Calculated properties

Cobalt hopping between interstitial positions in monoclinic HfO₂ (path: the lowest for long-range travel along one line, charge +2) was studied in DFT (PBEsol) (remark: a change of spin could lower the barrier; a rival form or path lies close; not checked against measurements), where its pressure derivative of the migration barrier, dE_m/dP equals 5.2 Å^3.
an interstitial O2 molecule in amorphous In-Ga oxide (In:Ga = 1:5) (at a site beside a void where it rests at charge 0 as a triplet O2 molecule, with O bonded to no metal, and O bonded to no metal) was studied in HSE06 hybrid DFT (remark: a learned potential made the glass; not checked against measurements, and a related check on crystals missed; one site in one model), where its transition level ε(0/2-) measured down from the CBM equals 0.73 eV, its transition level ε(0/-) measured down from the CBM equals 0.87 eV and its transition level ε(-/2-) measured down from the CBM equals 0.58 eV.
hexafluorobutadiene adsorbed on amorphous Al2O3 with 7.2 OH per nm² (0.90 intact molecules per nm²) was studied in r²SCAN+rVV10 (remark: one small patch, and a learned potential made the glass; the surface is metastable, as it has a lower form), where its d_min(H···F) for O-H···F hydrogen bonds donated by the surface equals 2.01 angstrom and its largest C-F bond length change upon adsorption equals 0.025 angstrom.
The reaction Hf(NMe2)4 → Hf(NMe2)3* + NMe2* (Hf(NMe2)4 = tetrakis(dimethylamido)hafnium) at a full inhibitor layer of acetic acid (bound by AcOH → C2H3O2* + ½ H2; 7.6 per nm²) on clean (0001) facet of Ru (10 Pa gas pressure, 1.57 nm² cell) was studied in transition-state theory on r²SCAN+rVV10 (remark: not checked against measurements; from a constrained structure, not a true saddle; the final products' energy is unknown; the inhibitors move aside, over an unknown barrier; with estimated vibrations), where its log10 of the net turnover frequency in s⁻¹ at 150 °C, neglecting competing reactions equals -58.2, its log10 of the net turnover frequency in s⁻¹ at 250 °C, neglecting competing reactions equals -48.3 and its log10 of the net turnover frequency in s⁻¹ at 350 °C, neglecting competing reactions equals -41.6.
A P_{Si}-Sn_{Si} pair in alpha-quartz SiO₂ (charge +1, atom: P with 4 O at 1.52 to 1.54 Å, part of the defect) was studied in HSE06 ΔSCF on r²SCAN geometries (remark: such values missed their lab check, which had only other elements), where its P 2p core-level shift with respect to P_Si in the +1 charge state equals -0.35 eV.
Within optB88-vdW//r²SCAN+rVV10, the reaction Hf(MeCp)2Me(OMe) → C14H19HfO* + H* (by C-H scission; Hf(MeCp)2Me(OMe) = methoxo(methyl)bis(methylcyclopentadienyl)hafnium) at a full inhibitor layer of acetic acid (bound by AcOH → C2H3O2* + ½ H2; 7.4 per nm²), less one molecule per cell, on clean (110) facet of W (1.48 nm² surface unit cell) (remark: not checked against measurements; an unconfirmed saddle) is found to have a saddle-point energy relative to the isolated reactants of 1.84 eV, an activation barrier relative to the adsorbed state of 2.57 eV and a TS energy on the inhibited surface relative to that on the uninhibited surface, each at its best site of 4.07 eV.
Ru₂BaP₂ (I4/mmm, no. 139) (relaxed using the r2SCAN functional) was studied in r²SCAN + spin-orbit coupling + Boltzmann transport with a constant mean free path (remark: the same calculation in r2SCAN missed its lab check), where its initial slope dρ_H/dB of the ordinary Hall resistivity for B ∥ a at 295 K (negative if electron-like) equals 4.22 ×10⁻¹⁰ m³/C, its low-field ordinary Hall coefficient R_H at 295 K for B ∥ c equals -1.94 ×10⁻¹⁰ m³/C and its ordinary Hall effect (OHE) coefficient averaged over orientations at 295 K (weak field, negative for electrons) equals 2.17 ×10⁻¹⁰ m³/C.
Within r²SCAN on r²SCAN+rVV10 geometries, a C atom (bonded to 3 H and C; 0.2 Å above the adsorbate-free surface's top heavy atom; one of 2 alike) of intact adsorbed InEt3 on bare, unpassivated amorphous InGaZnO₄ (adsorbate coverage of 0.86 per nm²) (remark: one small patch, and a learned potential made the glass; at best metastable, as a reacted form is lower) is found to have a Q_Bader of C (ground state) of 0.04 e, a final-state partial charge on C from Bader analysis, including the charge of the core hole of -1.12 e and a number of electrons gained by the adsorbate on core-hole formation from Bader analysis, which overestimates the charge transfer of 0.10.
Within r²SCAN-D4/SMD//B3LYP-D4, the aqueous cleavage of the Ge-O bond of Ge(OH)3-OGeH3 (a cluster model of GeO2) by F⁻ (3 further explicit waters, etchant at 1 mol/L, associative path) (remark: this method missed its lab check; the change with temperature is unreliable) is found to have a lg(k/s⁻¹) per bond from Eyring theory at 80 °C and c(etchant) = 1 mol/L of 2.2.
Within r2SCAN meta-GGA, N on O's site in a stack of monoclinic HfO2(010) between TiN(001) electrodes (4.3 Å from the electrode's outer plane at interface 1, in the monoclinic HfO2, at a site bonded to 3 Hf, 9.4×10¹³ per cm²) (remark: one site in one model; includes another atom's leaving its site) is found to have a Bader electron transfer from the defect to the electrode of -0.48, a charge state of the N atom by Bader charge partitioning of -1.78 e and a N–Hf bond length, the shortest bond of the N atom of 2.09 angstrom.
an isolated Al adatom on H-passivated Si(111) with one H per top-layer Si atom was studied in transition-state theory on rev-vdW-DF2 with r²SCAN+rVV10's prefactor (remark: the same calculation in r2SCAN+rVV10 missed its lab check on barriers; the adatom is only metastable, as it can react with the surface; only a scale, as the barrier is under 3 kT), where its hop frequency per pathway in the easiest direction at 25 °C equals 1.1e+11 s⁻¹, its hop frequency per pathway in the easiest direction at 100 °C equals 2e+11 s⁻¹, its hop frequency per pathway in the easiest direction at 250 °C equals 4e+11 s⁻¹ and its hop frequency per pathway in the easiest direction at 400 °C equals 5.9e+11 s⁻¹.
Within HSE06+rVV10 on r²SCAN+rVV10 geometries, single Cs atom on free-standing pristine h-BN monolayer (adsorption site, 72-atom periodic sheet) is found to have an E_HOMO vs. vacuum level on the side with the atom of -2.35 eV and an energy of the lowest unoccupied state referenced to the atom-side vacuum level of -1.77 eV.
N at the Σ11 (113) symmetric tilt boundary about [11̄0] in fcc Cu (interstitial segregant, 4.72 atoms/nm² of boundary) was studied in r²SCAN + Landauer transport (remark: this method missed its lab check on pure metals' clean boundaries; may not be converged), where its ΔRA relative to the clean boundary equals 0.717 fΩ m², its RA equals 0.782 fΩ m², its mean electron reflection probability equals 47.0 % and its area-normalized Landauer conductance equals 0.6013 ×10¹⁵ S/m².
the gas-phase reaction LaMe3 + NH3 → LaMe2(NH2) + CH4 was studied in transition-state theory on r²SCAN-D4//PBE0-D3(BJ) (remark: not checked against measurements; the reactants first form a complex; the barrier from the reactants' complex may be much higher), where its base-10 logarithm of the per-molecule reaction rate in s⁻¹ at 400 °C and p(co-reactant) = 100 Pa equals 6.3.
Within ωB97X-D3(BJ), gaseous SnCl3(NH2) (name: amidotrichlorotin) is found to have a vibrational zero-point energy of 0.795 eV, a lowest vibrational frequency in the harmonic approximation of 64 cm-1 and a largest harmonic wavenumber of 3655 cm-1.
Cu3SbS4 (Pmn21) (r2SCAN structure, axes c < b < a) was studied in PBEsol + Boltzmann transport with a constant relaxation time (remark: the same calculation in r2SCAN missed its lab check on Hall coefficients for a constant mean free path; its Fermi surface is small, so slight doping could change this greatly; it has a gap, or nearly one, in some functional, so may be no metal), where its initial slope dρ_H/dB of the ordinary Hall resistivity for B ∥ a at 295 K (negative if electron-like) equals -6.29 ×10⁻¹⁰ m³/C, its ordinary R_H at 295 K (H ∥ b, low-field limit, negative if electron-like) equals -99.9 ×10⁻¹⁰ m³/C, its low-field ordinary Hall coefficient R_H at 295 K for B ∥ c equals -200 ×10⁻¹⁰ m³/C and its ordinary Hall effect (OHE) coefficient averaged over orientations at 295 K (weak field, negative for electrons) equals -102 ×10⁻¹⁰ m³/C.
Within rev-vdW-DF2, the reaction SiCl3OC(CH3)(CHC(CH3)(O))* → SiCl2OC(CH3)(CHC(CH3)(O))* + Cl* on Si-terminated PtSi(011) (axes b < a < c) (remark: not checked against measurements; a lower, chelated state may have been missed) is found to have a Δ_rE for separately adsorbed species of -1.25 eV.
Within HSE06 on r²SCAN+rVV10 geometries, a free-standing (100) slab of tetragonal (P42/nmc) Hf₀.₅Zr₀.₅O₂ with 7 cation layers (indexing cell: 3.6 × 3.6 × 5.2 Å, cation order: alternating Hf/Zr planes, adsorbates: none) (remark: not checked against measurements; the film left that phase as it relaxed, and what it became depends on the search; the k-mesh can miss a band edge) is found to have a VBM depth below the mean vacuum level of the two faces of 6.35 eV, an EA (average of both surfaces) of 1.45 eV and a computed bandgap (counting any surface states) of 4.90 eV.
Within r²SCAN+rVV10//rev-vdW-DF2, the conversion of adsorbed CHCHCHCCHCO and adsorbed oxygen into adsorbed CCHCHCCHCO and adsorbed OH on Ir(111) (remark: the same calculation in rev-vdW-DF2 missed its lab check) is found to have a ΔE‡ from the separately adsorbed reactants of 1.93 eV.
Mo₅Ge₃C (P6₃/mcm, no. 193) (relaxed using the r2SCAN functional) was studied in LAK, where its ρ₀λ product along a (constant mean free path approximation) equals 26.2 ×10⁻¹⁶ Ω m², its product of bulk resistivity and electron mean free path for current along c, with constant mean free path equals 8.89 ×10⁻¹⁶ Ω m² and its ρλ product (constant mean free path, from the direction-averaged conductivity) equals 15.9 ×10⁻¹⁶ Ω m².
Within rev-vdW-DF2, incoming F atom adsorbed on Mo(321) with 7.2 F per nm² already on the surface (1.11 nm² surface supercell) is found to have a closest F(ads)–Mo(surf) contact of 2.12 angstrom.
Within B3LYP-D4/C-PCM with no outer waters, aqueous [Rh(OH)2(H2O)4]⁺ (octahedral, singlet) is found to have a d(O–H) of the most positively charged hydrogen of 0.975 angstrom, a zero-point energy (ZPE) of 337.0 kJ/mol and a coordination number of Rh of 6.
The reaction CH3* + H* → CH4(g) (recombinative desorption) at an atom of a step's edge and a top atom bonded to it (Si-CH3 and C-H) on H-precovered 4H-SiC(0001̄) surface with bilayer steps, bare only where the reaction needs open sites (surface cell area 2.62 nm²) was studied in r²SCAN+rVV10, where its TS distance between the C and H atoms that become bonded equals 1.33 angstrom, its TS bond length of the Si–C bond that is cleaved equals 2.15 angstrom, its TS bond length of the C–H bond that is cleaved equals 1.63 angstrom and its lower bound on the imaginary mode frequency at the first-order saddle point equals 1284 cm-1.
Within DD-PBE0 on HSE06 geometries, the point defect Fe_{Ti} in rutile TiO₂ (P4₂/mnm, no. 136) (charge 0, spin 2, about D2h symmetry, nucleus: Fe with 6 O at 1.87 to 2.06 Å, part of the defect and with the most spin) (remark: transition-metal guests' couplings missed their lab check; the orbital term is left out, and may be large) is found to have an isotropic component of the ⁵⁷Fe A tensor of -13.8 MHz and a ⁵⁷Fe dipolar hyperfine parameter A_dip (A∥ = A_iso + 2A_dip) of 3.53 MHz.
an O vacancy near the monoclinic-HfO₂(001)/amorphous-SiO₂ interface (at a depth of 0.6 Å in amorphous SiO₂ from interface 1, with 1 Hf and 1 Si nearest neighbors) was studied in HISS (remark: one site in one model; one charge is only metastable; the same calculation in HSE06 missed its lab check), where its -1/-2 transition energy with respect to the valence-band top of monoclinic HfO₂ equals 6.90 eV.
PF₃ on P-precovered Rh(111) (5.1 P/nm²) (1.57 nm² surface supercell) was studied in r²SCAN+rVV10//rev-vdW-DF2 (remark: the same calculation in rev-vdW-DF2 missed its lab check on clean surfaces; the surface itself rearranges; the slab's lower magnetic state isn't used), where its E_ads (negative if bound) equals -1.86 eV.
Within B2GP-PLYP-D3(BJ)//ωB97X-D3(BJ), gaseous InMe2(Me-amd) (name: (N,N'-dimethylacetamidinato)dimethylindium) (remark: not checked against measurements) is found to have a vertical ionization energy of 7.59 eV and an adiabatic ionization energy of 7.23 eV.
Within ωB97M-V//ωB97X-D3(BJ), the gas-phase dissociation WCl5(OEt)⁻ → WCl4(OEt)⁻ + Cl (remark: not checked against measurements; far from the other functionals) is found to have a dissociation energy D_0 of 3.10 eV.
An In atom (bonded to 6 O; 3.97 Å from the defect) at interstitial H (charge +1; as a hydroxyl; nearest metals Zn at 2.4 Å, Zn at 2.5 Å, Ga at 2.6 Å, In at 2.7 Å and In at 2.8 Å) in amorphous multicomponent oxide with In, Ga and Zn cations in a mole ratio of 4:2:3 was studied in r2SCAN meta-GGA (remark: such values missed their lab check, which had only other elements; a learned potential made the glass; the sign means little, as η is near 1), where its ¹¹⁵In quadrupolar coupling constant C_Q equals -150 MHz and its asymmetry parameter of the nuclear quadrupole interaction equals 0.92.
Within rev-vdW-DF2, Hf₅Si₄ (P4₁2₁2, no. 92) is found to have a minimum Hf-Hf distance of 3.020 angstrom, a shortest hafnium-silicon distance of 2.599 angstrom and a minimum Si-Si distance of 2.519 angstrom.
an isolated He⁰–Ca⁰ atom pair (lowest electronic state found, relative to the separated-atom limit) was studied in scalar-relativistic MP2 (remark: not checked against measurements), where its E_int at R = 2 Å equals 0.843 eV, its E_int at R = 2.2 Å equals 0.598 eV, its E_int at R = 2.4 Å equals 0.440 eV, its E_int at R = 2.6 Å equals 0.322 eV, its E_int at R = 2.8 Å equals 0.231 eV and its E_int at R = 3 Å equals 0.162 eV.
Within PBEsol on rescaled r²SCAN geometries (VASP), Cd on In's site at the intrinsic stacking fault on (111) in InSb (F-43m) (charge -1, relative to its site in the bulk on the polar fault's lower-energy side) (remark: not checked against measurements; uncertain by about 0.005 eV from the potential step across the fault) is found to have a site energy ΔE in a hexagonal (h) stacking environment, 0.5 Å from the centre of the planar defect towards the cation-terminated face of 0.016 eV and a segregation energy E_seg (negative if favourable) in locally hexagonal stacking, 3.3 Å from the fault centre on the anion-face side of 0.001 eV.